Task: estimate the PBEsol ΔSCF on r²SCAN geometries result for aluminum substituting for gallium paired with a vacancy on the gallium sublattice in IGZO (InGaZnO4) (space group P2/m) (Ga and Zn ordered in rows, charge -3, atom: Ga with 5 O at 1.87 to 2.02 Å, 3.0 Å from the defect) (remark: such values missed their lab check, which had only other elements).
Answer: core-level Ga 2p binding-energy shift (relative to the perfect crystal) -1.31 eV